DFT results

With r2SCAN+U, we obtain for Ba3NiRu2O9 [P63/mmc] a mean Ba Bader volume of 21.7 Å3, a mean Ni Bader volume of 8.6 Å3, a mean Ru Bader volume of 9.7 Å3 and a mean O Bader volume of 12.2 Å3. Calculations on ZrTaGa [P4/nmm] with r²SCAN yield a mean Zr Bader volume of 16.4 Å3, a mean Ta Bader volume of 18.3 Å3 and a mean Ga Bader volume of 22.2 Å3. Calculations on Yb4O4Se3 [C2/m] with r²SCAN yield a mean Yb Bader volume of 13.5 Å3, a mean O Bader volume of 13.5 Å3 and a mean Se Bader volume of 28.8 Å3. With r²SCAN, we obtain for Ca2Ag4Zn3In [P-4m2] a mean Ca Bader volume of 15.2 Å3, a mean Ag Bader volume of 24.7 Å3, a mean Zn Bader volume of 19.1 Å3 and a mean In Bader volume of 23.5 Å3.